{"formula": "ScAlN2", "sg": "P-4m2", "case": "at 3 GPa", "xc": "GW (G0W0 from PBE)", "theoretical E_g^dir [eV]": 4.200}
{"formula": "SnGe5N8", "sg": "F-43m", "case": "+0.8% biaxial strain in the (001) plane", "xc": "HISS", "theoretical E_g^dir [eV]": 3.850}
{"formula": "SnO2", "sg": "No. 164", "xc": "DD-r2SCANH", "theoretical E_g^dir [eV]": 5.025, "measured": "SnO2 (P42/mnm): band gap = 3.6 eV (bulk)"}
{"formula": "BaSe", "sg": "No. 160", "xc": "HSE", "theoretical E_g^dir [eV]": 3.273, "measured": "BaSe (NaCl type, Fm-3m): smallest direct gap = 3.66 eV (single crystal, 2 K, direct gap at X point)"}